Computed values

Crystal & System & Method & Gain in potential energy (at 63.56 fs) [eV] & Gain in potential energy (at 74.91 fs) [eV] \\
\hline
HF-modified H-Si(111) (originally one H on each top Si, 1.7 HF/nm² added) & recoil ejection of Si(SiH)F2 from the surface, kick along the outward normal to the group Si(SiH)F2 as a whole, which has 3 Si-Si bonds to the surface and whose Si lies 2.98 Å below the highest atom, 1.15 nm² cell at 0 K, one trajectory after a recoil of 24.88 eV & r2SCAN molecular dynamics & 9.33 & 9.94 \\